DFT results

## MoSi2, (101) film, thickness ~12 Å, Al replacing the outermost Si atoms
DFT-PBEsol results
density of states within about 0.2 eV of the Fermi level: 0.763 states/eV per atom

## ScZr4N4 in I4/m, (001) surface, 6.8 Å film
DFT-PBEsol results
density of states within about 0.2 eV of the Fermi level: 0.424 states/eV per atom